First-principles data

Q: What does r2SCAN+rVV10 give for antipolar orthorhombic (Pbca) ZrO2 with Sr on 6.25% of the cation sites and Ta on 12.5% of the cation sites (stress-free, one quasi-random Zr26Ta4Sr2O64 cell)?
A: The volume per cation site is 33.88 Å3.

Q: What does r2SCAN+rVV10 give for wurtzite AlN co-doped with Mg (8.33% of cation sites) and Hf (8.33% of cation sites) ((0001) film biaxially strained by +2%, one Al₄₀Mg₄Hf₄N₄₈ SQS, P reversal in 48 f.u., lowest path found, path unconstrained)?
A: The volume per cation site at the transition state is 22.39 Å3, the c/a ratio at the transition state is 1.528 and the calculated Eg (at the transition state) is 3.00 eV.